First-principles data

Ge, vanadium interstitial, at the measured lattice, charge +1, spin 2, about Td symmetry, nucleus: Ge with 4 Ge at 2.43 to 2.45 Å, 5.01 Å from the atom with the most spin, mean of 4 alike
functional: HSE06
remark: a mean over unlike nuclei or directions; the isotropic part lacks core polarization
⁷³Ge isotropic HF parameter a: -3.67 MHz
⁷³Ge dipolar hyperfine constant T (A∥ = a<sub>iso</sub> + 2T): 0.00 MHz